DFT results

Ti(N(CH3)2)2Cp adsorbed on Si-terminated C54-TiSi2(111); rev-vdW-DF2; intra-adsorbate C–C bond length 1.42 Å